{"formula": "Nb2HfN", "sg": "P4/nmm, no. 129", "xc": "mBEEF", "remark": "doubtful: it includes the strain energy of another functional's geometry", "formation energy [eV per atom]": -0.9}
{"formula": "CoPS", "sg": "Pmn21", "xc": "r2SCAN+rVV10", "formation energy [eV per atom]": -0.7}
{"formula": "α-AlNaH4", "xc": "r2SCAN", "formation energy [eV per atom]": -0.2, "experiment": "formation enthalpy -27 kcal/mol (298 K)"}
{"formula": "RuCoP2", "sg": "P2_1/m, no. 11", "xc": "r2SCAN+rVV10", "formation energy [eV per atom]": -0.6}
{"formula": "CdZnBa2O2S2", "sg": "Cm, no. 8", "xc": "BLYP", "remark": "doubtful: it includes the strain energy of another functional's geometry", "formation energy [eV per atom]": -1.9}
{"formula": "In5Rh2Ba", "sg": "Immm, no. 71", "xc": "LDA", "remark": "doubtful: it includes the strain energy of another functional's geometry", "formation energy [eV per atom]": -0.4}
{"formula": "Mg2Cd3STe4", "sg": "Imm2", "xc": "PBEsol", "formation energy [eV per atom]": -0.6}
{"formula": "Mo2W2V7", "sg": "C2/m, no. 12", "xc": "r2SCAN+SOC", "remark": "doubtful: it includes the strain energy of another functional's geometry", "formation energy [eV per atom]": -0.1}
{"formula": "Ge2TeSe6", "sg": "C2/m", "xc": "LDA", "remark": "doubtful: it includes the strain energy of another functional's geometry", "formation energy [eV per atom]": -0.1}
{"formula": "Pt2YMgSi2", "sg": "P-3m1, no. 164", "xc": "MACE-MPA-0 (machine-learned potential)", "formation energy [eV per atom]": -1.0}
{"formula": "MoHfSi", "sg": "Pnma, no. 62", "xc": "HSE06", "remark": "doubtful: it includes the strain energy of another functional's geometry", "formation energy [eV per atom]": -0.8}
{"formula": "CdMgSeTe", "sg": "Cc, no. 9", "xc": "LDA", "remark": "doubtful: it includes the strain energy of another functional's geometry", "formation energy [eV per atom]": -0.7}
{"formula": "La3CrAlS7", "sg": "P63", "xc": "HSE06", "remark": "doubtful: it includes the strain energy of another functional's geometry", "formation energy [eV per atom]": -2.0}
{"formula": "Hf3CoSi3", "sg": "C2/m", "xc": "LDA", "remark": "doubtful: it includes the strain energy of another functional's geometry", "formation energy [eV per atom]": -0.9}
{"formula": "NpThO2Se2", "sg": "Imma, no. 74", "xc": "r2SCAN", "remark": "doubtful: it includes the strain energy of another functional's geometry", "formation energy [eV per atom]": -3.0}
{"formula": "ordered Ta1.5Nb1.5B4", "sg": "P-1, no. 2", "xc": "MS-B86bl", "remark": "doubtful: it includes the strain energy of another functional's geometry", "formation energy [eV per atom]": -0.8}
{"formula": "Rh3InNa4Se8", "sg": "R-3m, no. 166", "xc": "PET-OMat-S (machine-learned potential)", "formation energy [eV per atom]": -0.7}
{"formula": "Sn3Cd4GeAs8", "sg": "I-4m2, no. 119", "xc": "r2SCAN", "formation energy [eV per atom]": -0.1}
{"formula": "Al2InIr3", "sg": "P4/mmm, no. 123", "xc": "r2SCAN", "formation energy [eV per atom]": -0.7}
{"formula": "Rb2AgCl7", "sg": "C2/m", "xc": "LDA", "remark": "doubtful: it includes the strain energy of another functional's geometry", "formation energy [eV per atom]": -1.1}
{"formula": "MnK2Cl4Br2", "sg": "I4/mmm, no. 139", "xc": "WC", "remark": "doubtful: it includes the strain energy of another functional's geometry", "formation energy [eV per atom]": -1.6}
{"formula": "FeIr2Al4", "sg": "P4/mmm", "xc": "r2SCAN", "formation energy [eV per atom]": -0.7}
{"formula": "ZnCu2GeTe2Se2", "sg": "Fmm2, no. 42", "xc": "AM05", "remark": "doubtful: it includes the strain energy of another functional's geometry", "formation energy [eV per atom]": -0.1}
{"formula": "TaRh", "sg": "P2/m", "xc": "PBEsol", "formation energy [eV per atom]": -0.5}
{"formula": "Ni6Pt3Co5", "sg": "P3m1, no. 156", "xc": "PBEsol", "formation energy [eV per atom]": 0.1}
{"formula": "Cs3Te2Se2", "sg": "P-1, no. 2", "xc": "vdW-DF3-opt1", "remark": "doubtful: it includes the strain energy of another functional's geometry", "formation energy [eV per atom]": -0.8}
{"formula": "ZrHf2S4Se2", "sg": "C2, no. 5", "xc": "r2SCAN", "remark": "doubtful: it includes the strain energy of another functional's geometry", "formation energy [eV per atom]": -1.7}
{"formula": "Hf3Fe2In", "sg": "P4/mmm", "xc": "mBEEF", "remark": "doubtful: it includes the strain energy of another functional's geometry", "formation energy [eV per atom]": -0.3}
{"formula": "LaGa3Al", "sg": "I4mm", "xc": "PET-OMAD-S (machine-learned potential)", "remark": "doubtful: it relaxed to a cell whose proportions differ from the given one's by over 8%", "formation energy [eV per atom]": -0.4}
{"formula": "CuAg4S2", "sg": "R-3m, no. 166", "xc": "LDA", "remark": "doubtful: it includes the strain energy of another functional's geometry", "formation energy [eV per atom]": 0.0}
{"formula": "Bi4ScSbTe9", "sg": "Cm, no. 8", "case": "sheet, number of layers: 1", "xc": "SevenNet-l3i5+D3(BJ) (machine-learned potential)", "formation energy [eV per atom]": -0.3}
{"formula": "Ba4SiGeTe8", "sg": "Pm, no. 6", "xc": "r2SCAN", "formation energy [eV per atom]": -1.3}